Calculated properties

Calculations on Sc6GeTe5 (C2/m) with DFT-r2SCAN yield a minimum scandium–germanium bond distance d<sub>min</sub> of 2.66 Å and a minimum scandium–tellurium bond distance d<sub>min</sub> of 2.92 Å.